[r²SCAN+SOC] (110)-oriented intermetallic Hf₃Zn₂ surface (space group P4/mmm), 4.6 Å film: electronic density of states near the Fermi level (within about 0.2 eV) = 0.988 states/eV per atom
[DFT (r2SCAN)] (112̄0)-oriented intermetallic Sc₄NiCu₂Ga surface (space group R3̄m), 4.5 Å film: work function = 3.54 eV
[hybrid DFT (HSE06)] MgSc2SnO6 (space group P-3m1): calculated minimum direct band gap = 1.922 eV
[HSE03] CaMoSiO5 (space group C2/c), neutral Ca vacancy, 32-atom cell: calculated maximum bandgap in the neighbourhood of the Fermi energy = 1.834 eV, calculated E_gap (HOMO-LUMO) = 0.363 eV, maximum spin magnetic moment on a single atom = 0.966 μ_B